- gadolinium-doped tetragonal Hf$_{0.5}$Zr$_{0.5}$O$_{2}$ (space group P42/nmc) with Gd on 6.25% of its cation sites and compensating vacancies on 1.56% of its O sites, on a (001) polar-phase template at -1% epitaxial strain, in its own energetically favored orientation, one Hf$_{15}$Zr$_{15}$Gd$_{2}$O$_{63}$ quasirandom configuration: r²SCAN+rVV10 (remark: the tetragonal cell is distorted, and is tetragonal only on average) average Z*$_{Born}$(Gd) 4.03 e, average Z*$_{Born}$(Hf) 5.20 e, average Z*$_{Born}$(Zr) 5.36 e, average Z*$_{Born}$(O) -2.64 e
- monoclinic ZrO$_{2}$ of space group P21/c doped with Gd (6.25% of cation sites) and Ga (6.25% of cation sites), compensated by vacancies on 3.12% of O sites, zero pressure, one Zr$_{28}$Gd$_{2}$Ga$_{2}$O$_{62}$ SQS: r²SCAN+rVV10 average Z*$_{Born}$(Gd) 4.00 e, average Z*$_{Born}$(Zr) 5.23 e, average Z*$_{Born}$(Ga) 3.48 e, average Z*$_{Born}$(O) -2.60 e
- Pca21-phase ZrO$_{2}$ doped with 12.5% Gd and 6.25% Ge (cation-site basis) and containing 3.12% compensating O vacancies (O-site basis), zero pressure, one Zr$_{26}$Gd$_{4}$Ge$_{2}$O$_{62}$ SQS: r²SCAN+rVV10 (remark: the polar phase is strongly distorted) average Z*$_{Born}$(Gd) 4.06 e, average Z*$_{Born}$(Zr) 5.31 e, average Z*$_{Born}$(Ge) 3.93 e, average Z*$_{Born}$(O) -2.62 e
- tetragonal ZrO$_{2}$ in P42/nmc with Gd at 6.25% and Ce at 3.12% of the cation sites and O vacancies at 1.56% of the O sites for charge neutrality, zero pressure, one Zr$_{29}$Gd$_{2}$CeO$_{63}$ SQS: r²SCAN+rVV10 average Z*$_{Born}$(Gd) 4.08 e, average Z*$_{Born}$(Zr) 5.43 e, average Z*$_{Born}$(Ce) 5.36 e, average Z*$_{Born}$(O) -2.71 e
- polar o-ZrO$_{2}$ with 6.25% of the cations replaced by Gd and 1.56% of the O sites left vacant as compensation, (001) film, -3% biaxial strain, one Zr$_{30}$Gd$_{2}$O$_{63}$ SQS: r²SCAN+rVV10 average Z*$_{Born}$(Gd) 4.09 e, average Z*$_{Born}$(Zr) 5.37 e, average Z*$_{Born}$(O) -2.68 e
- monoclinic HfO$_{2}$, space group P21/c, doped with gadolinium (12.5% of cation sites) and containing 3.12% compensating oxygen vacancies, on a (001) polar-phase template at 0% epitaxial strain, in its own energetically favored orientation, one Hf$_{28}$Gd$_{4}$O$_{62}$ quasirandom configuration: r²SCAN+rVV10 average Z*$_{Born}$(Gd) 3.97 e, average Z*$_{Born}$(Hf) 5.08 e, average Z*$_{Born}$(O) -2.55 e
- (Gd, Nb) co-doped monoclinic Hf$_{0.5}$Zr$_{0.5}$O$_{2}$ (P21/c) with 12.5% Gd and 12.5% Nb on the cation sites, zero pressure, one Hf$_{12}$Zr$_{12}$Gd$_{4}$Nb$_{4}$O$_{64}$ SQS: r²SCAN+rVV10 average Z*$_{Born}$(Gd) 3.99 e, average Z*$_{Born}$(Hf) 5.26 e, average Z*$_{Born}$(Zr) 5.31 e, average Z*$_{Born}$(Nb) 6.25 e, average Z*$_{Born}$(O) -2.62 e
- Pca21-phase ZrO$_{2}$ doped with 3.12% Gd and 3.12% Sc (cation-site basis) and containing 1.56% compensating O vacancies (O-site basis), zero pressure, one Zr$_{30}$GdScO$_{63}$ SQS: r²SCAN+rVV10 average Z*$_{Born}$(Gd) 4.06 e, average Z*$_{Born}$(Zr) 5.35 e, average Z*$_{Born}$(Sc) 3.85 e, average Z*$_{Born}$(O) -2.67 e
- polar o-Hf$_{0.5}$Zr$_{0.5}$O$_{2}$ with 12.5% of the cations replaced by Gd and 3.12% of the O sites left vacant as compensation, (001) film, +2% biaxial strain, one Hf$_{14}$Zr$_{14}$Gd$_{4}$O$_{62}$ SQS: r²SCAN+rVV10 average Z*$_{Born}$(Gd) 4.00 e, average Z*$_{Born}$(Hf) 5.16 e, average Z*$_{Born}$(Zr) 5.27 e, average Z*$_{Born}$(O) -2.61 e
- P42/nmc-phase ZrO$_{2}$ whose cation sites are 3.12% Gd and whose anion sites are 1.56% F, zero pressure, one Zr$_{31}$GdO$_{63}$F SQS: r²SCAN+rVV10 average Z*$_{Born}$(Gd) 4.08 e, average Z*$_{Born}$(Zr) 5.43 e, average Z*$_{Born}$(O) -2.71 e, average Z*$_{Born}$(F) -1.64 e
- (Gd, Ta)-codoped t-Hf$_{0.5}$Zr$_{0.5}$O$_{2}$ (P42/nmc) with dopants on 6.25% and 6.25% of cation sites, respectively, zero pressure, one Hf$_{14}$Zr$_{14}$Gd$_{2}$Ta$_{2}$O$_{64}$ SQS: r²SCAN+rVV10 average Z*$_{Born}$(Gd) 4.07 e, average Z*$_{Born}$(Hf) 5.32 e, average Z*$_{Born}$(Zr) 5.42 e, average Z*$_{Born}$(Ta) 6.12 e, average Z*$_{Born}$(O) -2.67 e
- (Gd, Nb)-codoped t-ZrO$_{2}$ (P42/nmc) with dopants on 6.25% and 6.25% of cation sites, respectively, zero pressure, one Zr$_{28}$Gd$_{2}$Nb$_{2}$O$_{64}$ SQS: r²SCAN+rVV10 average Z*$_{Born}$(Gd) 4.10 e, average Z*$_{Born}$(Zr) 5.46 e, average Z*$_{Born}$(Nb) 6.09 e, average Z*$_{Born}$(O) -2.71 e
- monoclinic ZrO$_{2}$, space group P21/c, doped with gadolinium (12.5% of cation sites) and containing 3.12% compensating oxygen vacancies, on a (001) polar-phase template at 0% epitaxial strain, in its own energetically favored orientation, one Zr$_{28}$Gd$_{4}$O$_{62}$ quasirandom configuration: r²SCAN+rVV10 average Z*$_{Born}$(Gd) 4.01 e, average Z*$_{Born}$(Zr) 5.24 e, average Z*$_{Born}$(O) -2.62 e
- tetragonal (P42/nmc) ZrO2 with Gd on 6.25% of the cation sites and F on 3.12% of the anion sites, stress-free, one quasi-random Zr30Gd2O62F2 cell: r²SCAN+rVV10 average Z*$_{Born}$(Gd) 4.06 e, average Z*$_{Born}$(Zr) 5.41 e, average Z*$_{Born}$(O) -2.70 e, average Z*$_{Born}$(F) -1.59 e
- (Gd, Ta)-codoped t-HfO$_{2}$ (P42/nmc) with dopants on 6.25% and 6.25% of cation sites, respectively, zero pressure, one Hf$_{28}$Gd$_{2}$Ta$_{2}$O$_{64}$ SQS: r²SCAN+rVV10 (remark: the tetragonal cell is distorted, and is tetragonal only on average) average Z*$_{Born}$(Gd) 4.07 e, average Z*$_{Born}$(Hf) 5.28 e, average Z*$_{Born}$(Ta) 6.19 e, average Z*$_{Born}$(O) -2.63 e
- Pca21-phase HfO$_{2}$ doped with 12.5% Gd and 6.25% Ge (cation-site basis) and containing 3.12% compensating O vacancies (O-site basis), zero pressure, one Hf$_{26}$Gd$_{4}$Ge$_{2}$O$_{62}$ SQS: r²SCAN+rVV10 average Z*$_{Born}$(Gd) 4.04 e, average Z*$_{Born}$(Hf) 5.15 e, average Z*$_{Born}$(Ge) 3.89 e, average Z*$_{Born}$(O) -2.55 e
- monoclinic ZrO$_{2}$ of space group P21/c doped with Gd (3.12% of cation sites) and Ga (3.12% of cation sites), compensated by vacancies on 1.56% of O sites, zero pressure, one Zr$_{30}$GdGaO$_{63}$ SQS: r²SCAN+rVV10 average Z*$_{Born}$(Gd) 3.99 e, average Z*$_{Born}$(Zr) 5.26 e, average Z*$_{Born}$(Ga) 3.58 e, average Z*$_{Born}$(O) -2.63 e
- Gd,Ta-codoped polar orthorhombic ZrO$_{2}$ (Pca2₁) with 12.5% Gd and 12.5% Ta on the cation sites, zero pressure, one Zr$_{24}$Gd$_{4}$Ta$_{4}$O$_{64}$ SQS: r²SCAN+rVV10 average Z*$_{Born}$(Gd) 4.07 e, average Z*$_{Born}$(Zr) 5.39 e, average Z*$_{Born}$(Ta) 6.31 e, average Z*$_{Born}$(O) -2.67 e
- Pca21-phase Hf$_{0.5}$Zr$_{0.5}$O$_{2}$ doped with 3.12% Gd and 3.12% Ga (cation-site basis) and containing 1.56% compensating O vacancies (O-site basis), zero pressure, one Hf$_{15}$Zr$_{15}$GdGaO$_{63}$ SQS: r²SCAN+rVV10 average Z*$_{Born}$(Gd) 4.04 e, average Z*$_{Born}$(Hf) 5.23 e, average Z*$_{Born}$(Zr) 5.29 e, average Z*$_{Born}$(Ga) 3.44 e, average Z*$_{Born}$(O) -2.62 e
- tetragonal HfO$_{2}$ in P42/nmc with Gd at 6.25% and Sc at 6.25% of the cation sites and O vacancies at 3.12% of the O sites for charge neutrality, zero pressure, one Hf$_{28}$Gd$_{2}$Sc$_{2}$O$_{62}$ SQS: r²SCAN+rVV10 (remark: the tetragonal cell is distorted, and is tetragonal only on average) average Z*$_{Born}$(Gd) 4.02 e, average Z*$_{Born}$(Hf) 5.18 e, average Z*$_{Born}$(Sc) 3.88 e, average Z*$_{Born}$(O) -2.60 e
- tetragonal (P42/nmc) Hf0.5Zr0.5O2 with Gd on 12.5% of the cation sites, Ge on 6.25% of the cation sites and compensating vacancies on 3.12% of the O sites, stress-free, one quasi-random Hf13Zr13Gd4Ge2O62 cell: r²SCAN+rVV10 (remark: the tetragonal cell is distorted, and is tetragonal only on average) average Z*$_{Born}$(Gd) 4.04 e, average Z*$_{Born}$(Hf) 5.26 e, average Z*$_{Born}$(Zr) 5.34 e, average Z*$_{Born}$(Ge) 3.82 e, average Z*$_{Born}$(O) -2.61 e